DFT results

crystal  space group  functional  calculated band gap E_g [eV]
W2S3Te  #6  LDA (VWN)  0.85